PBEsol gives YCoIr₄ [Cmmm] a mean nearest-neighbour (NN) distance of iridium for a coordination number of 6 of 2.586 Å.